Simulation summary

Q: What does r²SCAN give for Sr₂PN₃ (space group Cmce) (remark: without LO-TO splitting)?
A: The highest zone-center phonon is 1001 cm⁻¹.

Task: estimate the r²SCAN result for InAlO₃ (space group R-3) (remark: without LO-TO splitting).
Answer: highest zone-center phonon 693 cm⁻¹

Q: What does r²SCAN+U give for CsFe₂F₆ (space group Pnma) (remark: without LO-TO splitting)?
A: The highest zone-center phonon is 567 cm⁻¹.

Q: What does r²SCAN give for kononovite (NaMg(SO₄)F) (remark: without LO-TO splitting)?
A: The highest zone-center phonon is 1167 cm⁻¹.

Q: What does r²SCAN give for BaAu₂F₈ (space group I422) (remark: without LO-TO splitting)?
A: The highest zone-center phonon is 583 cm⁻¹.

Q: What does r²SCAN+rVV10 give for strontium astatide (space group P-3m1) (remark: without LO-TO splitting)?
A: The highest zone-center phonon is 132 cm⁻¹.

Q: What does r²SCAN+U give for MnAl₂TeO₈ (space group Cmmm) (remark: without LO-TO splitting)?
A: The highest zone-center phonon is 818 cm⁻¹.

Task: estimate the r²SCAN result for La₄FeOS₆ (space group Cm) (remark: without LO-TO splitting).
Answer: highest zone-center phonon 406 cm⁻¹